Compound, System, Functional, Remark, "Reduction energy of the stoichiometric interface (relative to O2 at 0 K, uncorrected) [eV per O removed]"
ferroelectric Pca2_1 Hf0.5Zr0.5O2(001) film sandwiched between Ta-terminated TaN(111) electrodes under short-circuit conditions, "thickness 8 cation planes, ordered alloy, rock-salt TaN strained to the film's in-plane lattice, abrupt single-domain, P relative to the cubic fluorite reference, top interface reduced by 1/2 O per outermost cation, P oriented away from the top interface", RPBE on r2SCAN+rVV10 geometries, not checked against measurements; an electrode reconstructed; an electrode reconstructed in the reference capacitor; includes any change in the interface's reconstruction, 4.31